Computed values

[HSEsol] dolomite-type Mg0.5Cd0.5CO3 (remark: doubtful: it includes the strain energy of another functional's geometry): energy of mixing from CdCO3 and MgCO3 in the R-3c structure = -5.692 meV/atom